Calculated properties

1. the aqueous cleavage of the Ga-O bond of Ga(OH)F(H2O)-OGa(OH)2(H2O) (a cluster model of Ga2O3) by HF with H3O⁺, 3 further explicit waters, etchant at 1 mol/L, its parts already together, a path on which the metal first binds the new group: ωB97M-V/SMD//B3LYP-D4 (remark: this method missed its lab check; includes the metal's uptake of water; the metal may hold too few waters; forms with a further bridge, which can be much lower, were left out) electronic energy of the reactant complex relative to the separated reactants -137.5 kJ/mol, electronic energy of the first transition state relative to the separated reactants (Ga-F forms) -112.6 kJ/mol, electronic energy of the intermediate relative to the separated reactants (with the bond whole and a new group other than water on the metal) -166.3 kJ/mol, electronic energy of the second transition state relative to the separated reactants (Ga-O breaks and H transfer) -120.0 kJ/mol, electronic energy of the product complex relative to the separated reactants -128.3 kJ/mol
2. aqueous cleavage of the Ge-Ge bond of GeH3-GeH3 (a cluster model of germanium) by HF, adduct-free direct pathway, 1 M etchant, 3 added explicit waters: ωB97M-V/SMD//B3LYP-D4 (remark: this method missed its lab check) electronic energy of the reactant complex relative to the separated reactants -18.6 kJ/mol, electronic energy of the transition state relative to the separated reactants (Ge-F forms, Ge-Ge breaks and 4 H transfers) 123.8 kJ/mol
3. the aqueous cleavage of the Si-O bond of Si(OSiH3)(OH)2-OH (a cluster model of SiO2) by H3PO4, 3 further explicit waters, etchant at 1 mol/L, associative path: ωB97M-V/SMD//B3LYP-D4 (remark: this method missed its lab check) electronic energy of the reactant complex relative to the separated reactants -53.9 kJ/mol, electronic energy of the first transition state relative to the separated reactants (Si-O forms and H transfer) -1.4 kJ/mol, electronic energy of the intermediate relative to the separated reactants (adduct) -22.8 kJ/mol, electronic energy of the second transition state relative to the separated reactants (Si-O breaks) -19.1 kJ/mol, electronic energy of the product complex relative to the separated reactants -59.1 kJ/mol
4. Ge–Si bond oxidation in GeF₃-SiH₃ (SiGe cluster model) by aqueous H₂O₂, stepwise oxidative pathway, 1 M etchant, 3 added explicit waters: ωB97M-V/SMD//B3LYP-D4 (remark: this method missed its lab check) electronic energy of the reactant complex relative to the separated reactants -34.5 kJ/mol, electronic energy of the intermediate relative to the separated reactants (with the bond broken and nothing in its place) -119.2 kJ/mol, electronic energy of the second transition state relative to the separated reactants (Ge-O forms, O-O breaks and H transfer) -41.3 kJ/mol, electronic energy of the product complex relative to the separated reactants -515.8 kJ/mol
5. water-induced rupture of the Si–Si bond in the model SiGe cluster Si(GeH₃)₂(OH)-SiH₃ in aqueous medium, neat H₂O, direct path not via an adduct, 3 added explicit H₂O: ωB97M-V/SMD//B3LYP-D4 (remark: this method missed its lab check) electronic energy of the reactant complex relative to the separated reactants -34.9 kJ/mol, electronic energy of the first transition state relative to the separated reactants (Si-O forms, Si-Si breaks and H transfer) 62.3 kJ/mol, electronic energy of the intermediate relative to the separated reactants (with the bond broken and a new group on the center) 52.8 kJ/mol, electronic energy of the second transition state relative to the separated reactants (H transfer) 62.5 kJ/mol, electronic energy of the product complex relative to the separated reactants -117.6 kJ/mol
6. aqueous hydrolysis of the Si-O bond of Si(NHSiH₃)₂(OH)-OSiH₃ (SiON cluster model) assisted by H₃PO₄, associative pathway, 3 additional explicit waters, etchant concentration 1 mol/L: ωB97M-V/SMD//B3LYP-D4 (remark: this method missed its lab check) electronic energy of the reactant complex relative to the separated reactants -29.7 kJ/mol, electronic energy of the first transition state relative to the separated reactants (Si-O forms) -12.1 kJ/mol, electronic energy of the first intermediate relative to the separated reactants (adduct) -45.9 kJ/mol, electronic energy of the second transition state relative to the separated reactants (H transfer) -41.2 kJ/mol, electronic energy of the second intermediate relative to the separated reactants (adduct) -47.2 kJ/mol, electronic energy of the third transition state relative to the separated reactants (H transfer) -14.4 kJ/mol
7. Ga-As bond breaking by H₃PO₄(aq) in GaAs modeled as a Ga(OH)₂(H₂O)-AsH₂ cluster, 1 further explicit water, etchant at 1 mol/L, a path on which the metal first binds the new group: ωB97M-V/SMD//B3LYP-D4 (remark: this method missed its lab check; a structure keeps a stray imaginary mode; includes the metal's uptake of water; the metal may hold too few waters) electronic energy of the reactant complex relative to the separated reactants -90.4 kJ/mol
8. Si–Ge bond oxidation in SiH₂(OH)-GeH₃ (SiGe cluster model) by aqueous H₂O₂, stepwise oxidative pathway, 1 M etchant, 3 added explicit waters: ωB97M-V/SMD//B3LYP-D4 (remark: this method missed its lab check) electronic energy of the reactant complex relative to the separated reactants -34.2 kJ/mol, electronic energy of the first transition state relative to the separated reactants (Si-O forms and 2 H transfers) 23.6 kJ/mol, electronic energy of the first intermediate relative to the separated reactants (adduct) 22.3 kJ/mol, electronic energy of the second transition state relative to the separated reactants (2 H transfers) 22.4 kJ/mol, electronic energy of the second intermediate relative to the separated reactants (adduct) -15.4 kJ/mol, electronic energy of the third transition state relative to the separated reactants (Ge-O forms, Si-Ge breaks, O-O breaks and H transfer) 38.0 kJ/mol
9. aqueous cleavage of the Si-Si bond of Si(OH)3-SiH2BH3⁻ (a cluster model of boron-doped silicon) by HF, associative pathway, 3 additional explicit waters, etchant concentration 1 mol/L: ωB97M-V/SMD//B3LYP-D4 (remark: this method missed its lab check) electronic energy of the reactant complex relative to the separated reactants -44.2 kJ/mol, electronic energy of the first transition state relative to the separated reactants (Si-F forms) 19.7 kJ/mol, electronic energy of the intermediate relative to the separated reactants (adduct) -9.9 kJ/mol, electronic energy of the second transition state relative to the separated reactants (Si-Si breaks and 2 H transfers) 104.7 kJ/mol, electronic energy of the product complex relative to the separated reactants -178.0 kJ/mol
10. the aqueous cleavage of the Si-N bond of Si(NH2)2(OH)-NHSiH3 (a cluster model of silicon nitride) by H2F3⁻, 3 further explicit waters, etchant at 1 mol/L, associative path: ωB97M-V/SMD//B3LYP-D4 (remark: this method missed its lab check) electronic energy of the reactant complex relative to the separated reactants -78.0 kJ/mol, electronic energy of the first transition state relative to the separated reactants (Si-F forms) -65.5 kJ/mol, electronic energy of the first intermediate relative to the separated reactants (adduct) -126.6 kJ/mol, electronic energy of the second transition state relative to the separated reactants (2 H transfers) -99.8 kJ/mol, electronic energy of the second intermediate relative to the separated reactants (adduct) -147.9 kJ/mol, electronic energy of the third transition state relative to the separated reactants (Si-F forms) -105.6 kJ/mol
11. aqueous Ge–Ge hydrolysis of the germanium model cluster GeH(GeH₃)F–GeH₃, pure water, 3 explicit water molecules added, via the associative pathway: ωB97M-V/SMD//B3LYP-D4 (remark: this method missed its lab check) electronic energy of the reactant complex relative to the separated reactants -27.7 kJ/mol, electronic energy of the first intermediate relative to the separated reactants (adduct) -29.6 kJ/mol, electronic energy of the second transition state relative to the separated reactants (Ge-Ge breaks and H transfer) 106.6 kJ/mol, electronic energy of the second intermediate relative to the separated reactants (with the bond broken and a new group on the center) 93.6 kJ/mol, electronic energy of the third transition state relative to the separated reactants (H transfer) 94.9 kJ/mol, electronic energy of the product complex relative to the separated reactants -24.6 kJ/mol
12. aqueous oxidation of the Si-Si bond of Si(OH)3-SiH3 (a cluster model of silicon) by H2O2 with F⁻, 3 more explicit waters, c(etchant) = 1 mol/L, etchant preassembled, oxidation in multiple steps: ωB97M-V/SMD//B3LYP-D4 (remark: this method missed its lab check) electronic energy of the reactant complex relative to the separated reactants -53.2 kJ/mol, electronic energy of the first transition state relative to the separated reactants (Si-O forms and 2 H transfers) -1.2 kJ/mol, electronic energy of the intermediate relative to the separated reactants (adduct) -13.8 kJ/mol, electronic energy of the second transition state relative to the separated reactants (Si-O forms, Si-Si breaks, O-O breaks and H transfer) 25.6 kJ/mol, electronic energy of the product complex relative to the separated reactants -611.8 kJ/mol
13. acid hydrolysis of the In–N bond in the InN cluster model InCl₂(H₂O)-NH₂ by aqueous H₃O⁺, microsolvated by 3 additional H2O, c(etchant) = 1 mol/L, bond hydrolysis: ωB97M-V/SMD//B3LYP-D4 (remark: this method missed its lab check; includes the metal's uptake of water; the metal may hold too few waters) electronic energy of the reactant complex relative to the separated reactants -117.6 kJ/mol, electronic energy of the transition state relative to the separated reactants (In-N breaks and H transfer) -52.8 kJ/mol, electronic energy of the product complex relative to the separated reactants -88.5 kJ/mol
14. aqueous cleavage of the Si-O bond of Si(CH3)3-OSi(OH)3 (a cluster model of a silylated oxide or low-k film) by H3PO4, adduct-free direct pathway, 1 M etchant, 3 added explicit waters: ωB97M-V/SMD//B3LYP-D4 (remark: this method missed its lab check) electronic energy of the reactant complex relative to the separated reactants -58.6 kJ/mol, electronic energy of the transition state relative to the separated reactants (Si-O forms, Si-O breaks and H transfer) 40.6 kJ/mol, electronic energy of the product complex relative to the separated reactants -55.8 kJ/mol
15. aqueous cleavage of the Si-N bond of Si(SiH3)(NH2)2-NHSiH3 (a cluster model of silicon-rich nitride) by HF, associative pathway, 3 additional explicit waters, etchant concentration 1 mol/L: ωB97M-V/SMD//B3LYP-D4 (remark: this method missed its lab check) electronic energy of the reactant complex relative to the separated reactants -51.6 kJ/mol, electronic energy of the first transition state relative to the separated reactants (Si-F forms) -58.5 kJ/mol, electronic energy of the first intermediate relative to the separated reactants (adduct) -117.2 kJ/mol, electronic energy of the second transition state relative to the separated reactants (2 H transfers) -63.8 kJ/mol, electronic energy of the second intermediate relative to the separated reactants (adduct) -70.6 kJ/mol, electronic energy of the third transition state relative to the separated reactants (Si-O forms) -51.1 kJ/mol
16. Zr-N bond breaking by aqueous H₃PO₄ etchant on surface-oxidized Zr nitride (surface cluster model Zr(OH)₃-NHZr(OH)₃), pathway with the entering group first bound to the metal, at 1 M etchant with 3 more explicit waters: ωB97M-V/SMD//B3LYP-D4 (remark: this method missed its lab check; includes the metal's uptake of water; the metal may hold too few waters; forms with a further bridge, which can be much lower, were left out) electronic energy of the reactant complex relative to the separated reactants -234.1 kJ/mol, electronic energy of the first transition state relative to the separated reactants (Zr-O forms) -230.1 kJ/mol, electronic energy of the intermediate relative to the separated reactants (with the bond whole and a new group other than water on the metal) -269.2 kJ/mol, electronic energy of the product complex relative to the separated reactants -309.4 kJ/mol